DFT results

At the PBEsol on HSE06 geometries level, a substitutional Mo impurity in germanium (Ge) (at the measured lattice, charge 0, spin 1, about Td symmetry, nucleus: Ge with 4 Ge at 2.45 Å, 4.03 Å from the atom with the most spin, mean of 12 alike) (remark: the isotropic part lacks core polarization) shows a ⁷³Ge Fermi contact hyperfine interaction of -7.01 MHz and a ⁷³Ge axial hyperfine parameter b (defined by A∥ = a + 2b) of -0.39 MHz.
According to HSE06 hybrid DFT, Ni on Si's site in zinc-blende SiGe (space group F-43m) (an ordered alloy, charge -2, spin 1, about C3v symmetry, nucleus: Ge with 4 Si at 2.40 to 2.41 Å, 6.05 Å from the atom with the most spin, mean of 6 alike) (remark: the isotropic part lacks core polarization) has a ⁷³Ge Fermi contact hyperfine interaction of -4.65 MHz and a ⁷³Ge axial hyperfine parameter b (defined by A∥ = a + 2b) of -0.47 MHz.
According to DD-PBE0 on HSE06 geometries, the complex formed by a Ge dopant on an Al site and an Y dopant on an Al site in sapphire (aluminium oxide) (charge 0, spin 1/2, about C3 symmetry, nucleus: Ge with 6 O at 1.98 to 2.12 Å, part of the defect and with the most spin) (remark: this charge is never the stable one; the isotropic part lacks core polarization) has a ⁷³Ge Fermi contact hyperfine interaction of -1697 MHz and a ⁷³Ge axial hyperfine parameter b (defined by A∥ = a + 2b) of -0.46 MHz.
According to DD-PBE0 on HSE06 geometries, the complex formed by a Si dopant on a Ge site and an O monovacancy in rutile germanium oxide (charge +1, spin 1/2, about C2v symmetry, nucleus: Ge with 6 O at 1.87 to 1.91 Å, 3.42 Å from the atom with the most spin, mean of 4 alike) (remark: this charge is never the stable one; the isotropic part lacks core polarization) has a ⁷³Ge Fermi contact hyperfine interaction of -11.1 MHz and a ⁷³Ge axial hyperfine parameter b (defined by A∥ = a + 2b) of -0.30 MHz.
At the DD-PBE0 on HSE06 geometries level, Ge on Y's site next to N on O's site in cubic Y2O3 (space group Ia-3) (charge +3, spin 1/2, on the Y site with 6 O at a mean 2.28 Å, about C1 symmetry, nucleus: Ge with 4 O at 1.85 to 1.94 Å and 1 N at 1.90 Å, part of the defect, 1.9 Å from the atom with the most spin) (remark: the isotropic part lacks core polarization) shows a ⁷³Ge Fermi contact hyperfine interaction of 22.6 MHz and a ⁷³Ge axial hyperfine parameter b (defined by A∥ = a + 2b) of 0.54 MHz.